Computed values

single Pt adatom on a pseudomorphic two-layer Ru film on Pt(111) | DFT-PBEsol (remark: not checked against measurements; the added element's arrangement is assumed) | adatom migration barrier for hopping in the most favorable direction: 0.470 eV